Calculated properties

rev-vdW-DF2 gives (SF3)(BF4) [P213] a calculated density of 1.69 g cm⁻³.

DFT-r2SCAN predicts that Ba3Ca4Ru [C2/m] has a calculated density of 2.96 g cm⁻³, a cohesive energy of 2.49 eV per atom and a DOS(EF) of 0.83 per eV per atom.

r2SCAN+rVV10 predicts that GeTe [P63mc, no. 186] has a calculated density of 4.45 g cm⁻³, an energy above the convex hull of competing phases of 156 meV/atom and a cohesive energy of 3.18 eV per atom. Measurements on GeTe (R3m) find a cohesive energy of 589 kJ/mol (heats of formation). Measurements on GeTe (rhombohedral, low-temperature, R3m) find a density of 6.2 g/cm³ (experimental density).

r2SCAN+rVV10 predicts that Sb2AsSe [Cm] has a calculated density of 6.33 g cm⁻³, an energy above the convex hull of competing phases of 118 meV/atom, a cohesive energy of 2.85 eV per atom and a DOS(EF) of 0.31 per eV per atom.

r2SCAN+rVV10 gives ScAlCO [P-3m1, no. 164] a calculated density of 3.58 g cm⁻³, an energy above the convex hull of competing phases of 39 meV/atom and a cohesive energy of 6.55 eV per atom.

r2SCAN+rVV10 predicts that NaInSeS [R3m, no. 160] has a calculated density of 4.67 g cm⁻³, an energy above the convex hull of competing phases of 9 meV/atom and a cohesive energy of 3.45 eV per atom.

r2SCAN+rVV10 gives PtTe2 [R-3m, no. 166] a calculated density of 9.19 g cm⁻³, an energy above the convex hull of competing phases of 26 meV/atom, a cohesive energy of 4.11 eV per atom and a DOS(EF) of 0.236 per eV per atom. In the lab, PtTe2 (moncheite, P-3m1) shows a density of 10.16 g/cm³.

r2SCAN+rVV10 predicts that CsCdInSb2 [P3m1, no. 156] has a calculated density of 5.55 g cm⁻³, a cohesive energy of 2.47 eV per atom and a DOS(EF) of 0.07 per eV per atom.

DFT-r2SCAN gives AlB2-type TiB2 [P6/mmm] a calculated density of 4.52 g cm⁻³, an energy above the convex hull of competing phases of -259 meV/atom, a cohesive energy of 6.79 eV per atom and a DOS(EF) of 0.12 per eV per atom. When TiB2 (P6/mmm) is measured, the density is 4.45 g/cm³ (ceramic) and the cohesive energy is 1860 kJ/mol.

r2SCAN+rVV10 predicts that YCu2ScTe4 [P2/m, no. 10] has a calculated density of 5.98 g cm⁻³, an energy above the convex hull of competing phases of 29 meV/atom and a cohesive energy of 4.33 eV per atom.

DFT-r2SCAN predicts that GaS [R3m, no. 160] has a calculated density of 3.75 g cm⁻³, an energy above the convex hull of competing phases of -94 meV/atom and a cohesive energy of 3.67 eV per atom. In the lab, GaS (hexagonal, P63/mmc) shows a density of 3.75 g/cm³.

DFT-r2SCAN gives Hg2Ga3 [I-43d, no. 220] a calculated density of 9.07 g cm⁻³, an energy above the convex hull of competing phases of 184 meV/atom, a cohesive energy of 1.70 eV per atom and a DOS(EF) of 0.39 per eV per atom.

r2SCAN+rVV10 gives Bi3Mg6InAl2Te6 [P31m] a calculated density of 4.70 g cm⁻³, an energy above the convex hull of competing phases of 40 meV/atom and a cohesive energy of 3.08 eV per atom.

DFT-r2SCAN predicts that Cu2Cd Laves phase [P63/mmc] has a calculated density of 9.28 g cm⁻³, a cohesive energy of 2.95 eV per atom and a DOS(EF) of 0.334 per eV per atom.

DFT-r2SCAN predicts that YAlSi2O4N2 [C2/c, no. 15] has a calculated density of 4.23 g cm⁻³, an energy above the convex hull of competing phases of 58 meV/atom and a cohesive energy of 6.49 eV per atom.

r2SCAN+rVV10 predicts that Cd2InBi5 [Cm] has a calculated density of 9.72 g cm⁻³, an energy above the convex hull of competing phases of 105 meV/atom, a cohesive energy of 2.16 eV per atom and a DOS(EF) of 0.40 per eV per atom.

DFT-r2SCAN predicts that TiW2Tc [F-43m, no. 216] has a calculated density of 13.90 g cm⁻³, an energy above the convex hull of competing phases of 75 meV/atom, a cohesive energy of 6.95 eV per atom and a DOS(EF) of 0.47 per eV per atom.

r2SCAN+rVV10 gives RhPS [P213, no. 198] a calculated density of 6.11 g cm⁻³, an energy above the convex hull of competing phases of 17 meV/atom and a cohesive energy of 5.02 eV per atom. Experimentally, RhPS (pyrite type) has a density of 6.14 g/cm³ (298 K, X-ray density).

DFT-r2SCAN gives Tb3Cu3Sb4 [I-43d] a calculated density of 8.77 g cm⁻³ and an energy above the convex hull of competing phases of -5 meV/atom.

r2SCAN+U predicts that LiNi4O5 [C2/m, no. 12] has a calculated density of 6.02 g cm⁻³, an energy above the convex hull of competing phases of 24 meV/atom and a DOS(EF) of 0.34 per eV per atom.

DFT-r2SCAN gives ordered K0.25Na0.75Si2 [P6/mmm, no. 191] a calculated density of 2.05 g cm⁻³, an energy above the convex hull of competing phases of 155 meV/atom, a cohesive energy of 3.36 eV per atom and a DOS(EF) of 0.40 per eV per atom.

DFT-r2SCAN gives SnMo6S8 [R-3, no. 148] a calculated density of 5.57 g cm⁻³, an energy above the convex hull of competing phases of 29 meV/atom, a cohesive energy of 4.80 eV per atom and a DOS(EF) of 0.70 per eV per atom.

DFT-PBEsol gives ScGeSe [P4/nmm] a calculated density of 5.76 g cm⁻³, an energy above the convex hull of competing phases of 58 meV/atom and a DOS(EF) of 0.44 per eV per atom.

r2SCAN+rVV10 predicts that Li3Y4MgSn4Bi4 [P-42m, no. 111] has a calculated density of 6.99 g cm⁻³, an energy above the convex hull of competing phases of 58 meV/atom, a cohesive energy of 3.71 eV per atom and a DOS(EF) of 0.45 per eV per atom.

DFT-r2SCAN gives GeAs2 [P-421m] a calculated density of 4.89 g cm⁻³, an energy above the convex hull of competing phases of 22 meV/atom and a cohesive energy of 3.25 eV per atom.

DFT-PBEsol predicts that Nd3Th4N7 [R3] has a calculated density of 10.31 g cm⁻³, an energy above the convex hull of competing phases of 0 meV/atom and a DOS(EF) of 0.33 per eV per atom.

DFT-r2SCAN gives La5Ni2B2N5 [I4/mmm] a calculated density of 6.98 g cm⁻³, an energy above the convex hull of competing phases of 16 meV/atom, a cohesive energy of 5.92 eV per atom and a DOS(EF) of 0.25 per eV per atom.

r2SCAN+U gives Mn23SbO48 [Cmmm] a calculated density of 5.28 g cm⁻³, an energy above the convex hull of competing phases of 5 meV/atom and a DOS(EF) of 0.06 per eV per atom.

DFT-r2SCAN predicts that Cd4ZnGe2Te7 [P3m1] has a calculated density of 5.75 g cm⁻³, an energy above the convex hull of competing phases of 53 meV/atom and a cohesive energy of 2.47 eV per atom.

DFT-r2SCAN predicts that SiO2 [I-4, no. 82] has a calculated density of 2.37 g cm⁻³ and an energy above the convex hull of competing phases of 26 meV/atom. Experiment gives SiO2 (phase not stated) a density of 2.65 g/cm³ (crystalline).

DFT-r2SCAN gives WO3 [Fd-3m, no. 227] a calculated density of 5.73 g cm⁻³, an energy above the convex hull of competing phases of 50 meV/atom and a cohesive energy of 6.39 eV per atom. When WO3 (P21/c) is measured, the density is 7.16 g/cm³ (specific gravity) and the cohesive energy is 2439.8 kJ/mol (enthalpy of atomisation at 298.15 K).

DFT-r2SCAN gives WP [P-6m2, no. 187] a calculated density of 12.35 g cm⁻³, an energy above the convex hull of competing phases of -90 meV/atom, a cohesive energy of 6.11 eV per atom and a DOS(EF) of 0.36 per eV per atom. In experiments on WP (Pnma), the density is 12.4 g/cm³.